First-principles data

hydroxylated monoclinic ZrO2(-111), with 4.5 bridging OH per nm², surface Zr atom (bonded to 6 O, and to Cl of the adsorbate; 1.6 Å below the adsorbate-free surface's top heavy atom) beside intact adsorbed SiMe3Cl, coverage 0.75 per nm² / HSE06 ΔSCF on r2SCAN+rVV10 geometries (remark: its lab check passed, but had no case like this; at best metastable, as a reacted form is lower; less sure for a transition metal in a compound) / core-level Zr 3d5/2 binding-energy shift (relative to the substrate's own line) -0.20 eV